elementary step H2* → 2H* on Rh(211) in the presence of 2.8 CH2CHCH2* per nm², 1.07 nm² cell by r²SCAN+rVV10//rev-vdW-DF2 (remark: the same calculation in rev-vdW-DF2 missed its lab check on clean surfaces' barriers; an adsorbed state may be short-lived; it may split as it lands; the barrier may be too high, as the path starts above the reactants' lowest state; the slab's lower magnetic state isn't used) => forward barrier Ea,fwd, referenced to the adsorbed reactant 0.22 eV
surface reaction HCOOH_ads → CHOH_ads + O_ads on Ir(111) with 3.9 × 10¹⁴ cm⁻² of preadsorbed CO, 1.03 nm² cell by optB88-vdW//rev-vdW-DF2 (remark: the same calculation in rev-vdW-DF2 missed its lab check on clean surfaces' barriers) => forward barrier Ea,fwd, referenced to the adsorbed reactant 1.09 eV, reverse activation energy relative to the separately adsorbed products 0.74 eV, transition-state energy referenced to the vapor-phase reactant 0.39 eV, ΔEa,app (covered − clean), with gas-phase reference states 0.22 eV
bond scission (CH3)3CNH2(a) → CH3C(CH2)(CH3)NH2(a) + H(a) on Mo(110) with an ethylbenzene adlayer of 1.7 molecules/nm², 1.75 nm² cell, PhEt: ethylbenzene by RPBE//rev-vdW-DF2 (remark: the layer rearranges into a higher form than its reference, and a lower one may exist; the search may have missed a lower arrangement of the layer) => forward barrier Ea,fwd, referenced to the adsorbed reactant 1.38 eV